[optB88-vdW//r2SCAN+rVV10] OH-terminated amorphous SiO2 (4.1 OH nm⁻²), inhibitor layer of p-toluidine (bound by toluidine + OH* → C7H8N* + H2O), supercell area of 1.45 nm² (remark: r2SCAN+rVV10 missed its lab check on layers' densities and losses; one patch of a glass that a learned potential made; the full layer is unfavourable at 200 °C and 100 Pa; the slab has a lower form; this layer may not form): saturation coverage (until sites run out or further molecules gain over 0.5 eV less than the first) = 3.4 molecules per nm²